Simulation summary

When a surface N atom (bonded to 2 H and Si, and to Mg of the adsorbate; 0.8 Å below the adsorbate-free surface's top heavy atom; one of 2 alike) beside intact adsorbed MgCp2 on amorphous Si3N4 (NH2: 4.3 nm⁻², NH: 4.3 nm⁻²) (coverage 0.86 per nm²) is calculated with r²SCAN on r²SCAN+rVV10 geometries (remark: one small patch, and a learned potential made the glass; the surface is metastable, as it has a lower form; partly dissociated, with a bond stretched by over 18%), the ground-state Bader charge of N is -1.69 e, the Bader charge on core-ionised N, counting the hole's positive charge is -1.47 e and the difference between the highest and lowest initial-state N 1s shifts of like atoms is 0.09 eV.